Crystal; Space group; System; Functional; Electronic density of states near the Fermi level (within about 0.4 eV) [states/eV per atom]
Ta₄WTiC₆; C2/m, no. 12; (100) biaxial strain, ε_∥ = +2.4%, ε_⊥ = 0; DFT-LDA; 0.354